First-principles data

[DFT-r2SCAN] C1 Sc2 Si1 Y1 (space group P4/mmm): density of states within about 0.2 eV of the Fermi energy = 0.449 states/eV per atom, shear modulus (VRH average) = 82.40 GPa, Hill-averaged Young's modulus = 195.5 GPa, second-order elastic constant C11 = 245.5 GPa, second-order elastic constant C12 = 44.48 GPa, second-order elastic constant C13 = 32.13 GPa
[DFT-r2SCAN] Co2 Fe1 Ge1 (space group P4/mmm), (001) in-plane biaxial strain of +1.6%, no out-of-plane cell relaxation: density of states within about 0.2 eV of the Fermi energy = 0.251 states/eV per atom, Fermi-surface average of vF = 6.005 10⁵ m/s, DOS spin polarization near EF = 28.51 %, largest local magnetic moment (spin contribution) = 3.068 μB
[rVV10] Cu2 Te1 (space group Cmcm), +2% biaxial strain parallel to (010): density of states within about 0.2 eV of the Fermi energy = 0.442 states/eV per atom, strain energy = 1.724 meV/atom, average in-plane normal stress (+ tensile, − compressive) = 0.673 GPa
[DFT-r2SCAN] ZrS (space group P4/nmm), +3% biaxial strain in the (110) plane: density of states within about 0.2 eV of the Fermi energy = 0.670 states/eV per atom, Fermi-surface average of vF = 4.490 10⁵ m/s, strain energy = 24.93 meV/atom, average in-plane normal stress (+ tensile, − compressive) = 6.808 GPa
[optB88-vdW] Cu1 Pd5 (space group P-6m2): density of states within about 0.2 eV of the Fermi energy = 1.683 states/eV per atom
[DFT-HSE06] VRh2 (space group I4/mmm), on the lattice of CrRh2: density of states within about 0.2 eV of the Fermi energy = 0.631 states/eV per atom, Fermi-surface average of vF = 6.462 10⁵ m/s, shear modulus (VRH average) = 114.1 GPa, Hill-averaged Young's modulus = 306.7 GPa, second-order elastic constant C11 = 576.6 GPa, second-order elastic constant C12 = 163.4 GPa
[HSE06+D3(BJ)] Se5 Te1 Zr3 (space group R3), (0001) in-plane biaxial strain of -4.5%, no out-of-plane cell relaxation: density of states within about 0.2 eV of the Fermi energy = 0.041 states/eV per atom
[MS-PBEl] AgCu2AlTe4 (space group I-42m): density of states within about 0.2 eV of the Fermi energy = 0.634 states/eV per atom
[DFT-HSE06] Tl6 Zr1 (space group Fm-3m) (remark: doubtful): density of states within about 0.2 eV of the Fermi energy = 0.501 states/eV per atom
[DFT-r2SCAN] SrRhO3 (space group P63/mmc): density of states within about 0.2 eV of the Fermi energy = 0.461 states/eV per atom
[DFT-PBEsol] In2BP2As (space group Cm): density of states within about 0.2 eV of the Fermi energy = 0.037 states/eV per atom, shear modulus (VRH average) = 41.95 GPa, Hill-averaged Young's modulus = 107.1 GPa, Poisson's ratio (Voigt–Reuss–Hill average) = 0.277, empirically predicted hardness HV = 6.335 GPa, longitudinal sound velocity vl (polycrystalline) = 5.181 km/s
[GAM] CrIr (space group P4/mmm), on the lattice of VIr: density of states within about 0.2 eV of the Fermi energy = 1.166 states/eV per atom, Fermi-surface average of vF = 4.343 10⁵ m/s, DOS spin polarization near EF = 23.60 %, shear modulus (VRH average) = 129.6 GPa, Hill-averaged Young's modulus = 289.1 GPa, second-order elastic constant C11 = 343.1 GPa
[DFT-PBEsol] TaPd7 (space group I4/mmm), +3% biaxial strain in the (110) plane, other dimensions held: density of states within about 0.2 eV of the Fermi energy = 0.495 states/eV per atom, strain energy = 36.34 meV/atom, average in-plane normal stress (+ tensile, − compressive) = 12.41 GPa
[MS2] Au1 Pb2 Pt1 (space group P-3m1): density of states within about 0.2 eV of the Fermi energy = 0.451 states/eV per atom, Fermi-surface average of vF = 8.442 10⁵ m/s
[r2SCAN+SOC] CaCrRh2 (space group P4/mmm): density of states within about 0.2 eV of the Fermi energy = 0.678 states/eV per atom, largest local magnetic moment (spin contribution) = 2.857 μB, largest orbital moment magnitude on any atom = 0.031 μB
[DFT (LDA)] S4 Se2 Ta2 W1 (space group P3m1): density of states within about 0.2 eV of the Fermi energy = 0.581 states/eV per atom
[DFT (LDA)] hcp Mg (space group P63/mmc), +3% biaxial strain in the (0001) plane, other dimensions held (remark: doubtful): density of states within about 0.2 eV of the Fermi energy = 0.397 states/eV per atom, strain energy = 10.84 meV/atom
[DFT-PBEsol] Cu1 N2 Na5 (space group I4/mmm), under 2 GPa pressure: density of states within about 0.2 eV of the Fermi energy = 0.397 states/eV per atom
[r2SCAN+D3(BJ)] Cd2 F1 N1 (space group I4_1/amd): density of states within about 0.2 eV of the Fermi energy = 0.091 states/eV per atom
[vdW-DF3-opt2] Cu1 Pd7 (space group I4/mmm): density of states within about 0.2 eV of the Fermi energy = 1.551 states/eV per atom
[rVV10] 2H-NbSe2, +1% uniaxial deformation along [11-20]: density of states within about 0.2 eV of the Fermi energy = 1.018 states/eV per atom, strain energy = 0.757 meV/atom, applied uniaxial stress (σ > 0 for tension) = 1.067 GPa
[DFT-PBEsol] rock-salt ScN, -0.75% biaxial strain parallel to (110): density of states within about 0.2 eV of the Fermi energy = 0.031 states/eV per atom, strain energy = 1.951 meV/atom, average in-plane normal stress (+ tensile, − compressive) = -3.781 GPa
[TM] Mo1 Ni5 Ta1 W1 (space group Cm): density of states within about 0.2 eV of the Fermi energy = 1.077 states/eV per atom
[BLYP] Ta3 Ti2 W3 (space group Immm), +1.6% strain along the [001] axis, no transverse cell relaxation: density of states within about 0.2 eV of the Fermi energy = 1.068 states/eV per atom
[SCAN] C4 Hf1 O1 Zr4 (space group I4/mmm): density of states within about 0.2 eV of the Fermi energy = 0.176 states/eV per atom
[DFT-r2SCAN] Ba1 Cu1 Sn3 (space group I4mm): density of states within about 0.2 eV of the Fermi energy = 0.246 states/eV per atom
[r2SCAN-L] Cu2 O3 Sr1 (space group Cmmm), +3% uniaxial deformation along [001]: density of states within about 0.2 eV of the Fermi energy = 0.322 states/eV per atom
[DFT-r2SCAN] Bi1 Pd1 Sb1 Sn1 (space group Pm): density of states within about 0.2 eV of the Fermi energy = 0.322 states/eV per atom
[WC] O1 Ti2 Zr2 (space group P4/mmm): density of states within about 0.2 eV of the Fermi energy = 1.119 states/eV per atom
[DFT-r2SCAN] Pd3Tl2SeS (space group R3m): density of states within about 0.2 eV of the Fermi energy = 0.559 states/eV per atom, shear modulus (VRH average) = 15.99 GPa, Hill-averaged Young's modulus = 43.90 GPa, second-order elastic constant C11 = 82.44 GPa, second-order elastic constant C12 = 58.07 GPa, second-order elastic constant C13 = 40.54 GPa
[r2SCAN+D3(BJ)] TiSe2 (space group P63mc), at 3 GPa (remark: doubtful: the average over energy may be far from the value at the Fermi level itself, and can even change the other way): density of states within about 0.2 eV of the Fermi energy = 0.282 states/eV per atom
[vdW-DF3-opt2] Ni2 Si2 Sr1 (space group I4/mmm): density of states within about 0.2 eV of the Fermi energy = 0.615 states/eV per atom